Simulation summary

- trigonal Sc2Ti3N4 (space group P-3m1): SCAN calculated band-gap energy 0.00 eV
- tetragonal CuAg7 (space group I4/mmm): r2SCAN (remark: doubtful: it includes the strain energy of another functional's geometry) E_f 0.06 eV per atom
- monoclinic Hf2SiGe3 (space group C2): PBEsol average volume per atom 16.9 A^3/atom
- tetragonal Ti3RuZn2 (space group I4/mmm), 56% unlike-species pairs, I4/mmm ordering: PBEsol relative energy E_rel (reference: P4/mmm ordering) 28.13 meV/atom
- Cd2Al2Se3Te2 (space group P-3m1), +1.5% biaxial strain in the (0001) plane: r2SCAN+D3(BJ) average volume per atom 27.7 A^3/atom
- trigonal RbPtO6I (space group P-31m): r2SCAN calculated band-gap energy 0.00 eV
- monoclinic Ag3SbO4 (space group C2/c): PBEsol (remark: doubtful: two programs disagree under PBEsol) E_f -0.57 eV per atom
- cubic RbVBr6 (space group F-43m), +4.5% strain applied along the [001] axis: PET-OMat-S+D3(BJ) (machine-learned potential) average volume per atom 33.7 A^3/atom
- rhombohedral CaAl2P2 (space group R-3m): r2SCAN E_f -0.88 eV per atom
- tetragonal Cs2PdHgBr6 (space group I4/mmm), -3% strain along [100], no Poisson relaxation: HSE06 calculated E_g (direct) 2.556 eV, E(ε) − E(0) 2.436 meV/atom, stress along the uniaxial loading direction (positive for tension) -0.690 GPa
- tetragonal V5Ru4Ni (space group P4/mmm): PBEsol+DMFT maximum dynamically screened moment of a d shell in the paramagnetic state 0.464 μ_B, largest instantaneous d-electron local moment 1.921 μ_B, quasiparticle mass renormalisation 1.394
- tetragonal In4AlP3Sb2 (space group I-4m2): r2SCAN C13 45.91 GPa, C33 85.57 GPa, C44 40.17 GPa, VRH Poisson's ratio 0.278, empirically estimated Vickers hardness 4.692 GPa, longitudinal sound velocity v_l (polycrystalline) 4.569 km s⁻¹
- Hf2VSe4Te2 (space group C2/m), at 1.5 GPa: rev-vdW-DF2 DOS within ~0.2 eV of E_F 0.539 states/eV per atom, spin polarization near the Fermi level 65.46 %, maximum site-projected spin moment 1.394 μ_B
- tetragonal PbGe2SeTe2 (space group I4/mmm): SOGGA11 (remark: doubtful: it includes the strain energy of another functional's geometry) E_f -0.24 eV per atom
- monoclinic ZrSnSSe3 (space group Cm), (100) plane strained biaxially by +1.6%: HSE06+D3(BJ) (remark: doubtful) calculated E_g (direct) 0.538 eV
- SnGeBi4Te8 (space group Cm), +3% uniaxial strain along [010]: r2SCAN+D3(BJ) E(ε) − E(0) 4.467 meV/atom, stress along the uniaxial loading direction (positive for tension) 1.437 GPa
- tetragonal Hf2ReRh (space group P4/mmm): r2SCAN (remark: doubtful) average Fermi velocity 4.872 10⁵ m/s
- Ba2HfOS3 (space group Immm): AM05 B_0 76 GPa
- rhombohedral RbYIn2Br6 (space group R3), (10-10) plane strained biaxially by +1.6%: revPBE0 calculated band-gap energy 4.84 eV
- triclinic PSeSN3Cl2 (space group P-1), at the lattice parameters of VSeSN3Cl2: r2SCAN+rVV10 conduction-band effective mass 0.97 m_0
- hexagonal CrAl5 (space group P-62m): optB88-vdW average volume per atom 15.0 A^3/atom
- ErTi2Ga4 (space group I4/mmm): PBEsol+DMFT maximum dynamically screened moment of a d shell in the paramagnetic state 0.283 μ_B, largest instantaneous d-electron local moment 1.659 μ_B, quasiparticle mass renormalisation 1.203
- TiNBr (space group R-3m), +0.75% biaxial strain in the (0001) plane: rev-vdW-DF2 m_h* (harmonic average over directions) 1.161 m_0, E(ε) − E(0) 1.163 meV/atom, average in-plane stress (tensile positive) 1.602 GPa
- rhombohedral SnSb2Te4 (space group R-3m), +0.75% strain applied along the [1-100] axis: evGW0@r2SCAN (remark: doubtful) calculated E_g (direct) 0.389 eV
- monoclinic LiGeBiSe3 (space group Cm): PET-MAD-S 1.6 (machine-learned potential) E_rel (reference: P3m1 ordering, 33% unlike pairs) 12.04 meV/atom
- triclinic C18H10Cl2 (space group P-1), pressure: 2 GPa: rev-vdW-DF2 calculated band-gap energy 1.04 eV
- hexagonal BaSrNH (space group P63mc), at the lattice parameters of BaCaNH: HSE06+BSE E_B of the lowest-lying direct exciton 0.415 eV
- orthorhombic TiNiSi3 (space group Cmmm): PBEsol B_0 152 GPa
- Mo2InGaO8 (space group Imm2), +4.5% shear strain between [001] and [010]: PBEsol+DMFT maximum dynamically screened moment of a d shell in the paramagnetic state 1.381 μ_B, largest instantaneous d-electron local moment 1.965 μ_B
- K2InScI6 (space group R3): HSE06 calculated band-gap energy 2.88 eV
- hexagonal CsClF2 (space group P63/mmc): PBEsol (remark: doubtful) m_h* (harmonic average over directions) 4.023 m_0
- orthorhombic EuPd6Bi (space group Cmmm): PBEsol DOS within ~0.4 eV of E_F 1.434 states/eV per atom, spin polarization near the Fermi level 70.40 %, maximum site-projected spin moment 6.488 μ_B